DFT results

According to r2SCAN on r2SCAN+rVV10 geometries, a surface Ir atom (bonded to 9 Ir, and to C and B of the adsorbate; 0.2 Å above the adsorbate-free surface's top heavy atom) beside reacted BMe3 (split into C2H6B (on Ir) and CH3 (on Ir)) on bare Ir(111) (coverage 0.98 per nm²) (remark: other products may be lower) has a ground-state QTAIM charge of Ir of -0.02 e and a Bader charge on Ir in the core-hole state, including the charge of the hole of -0.18 e.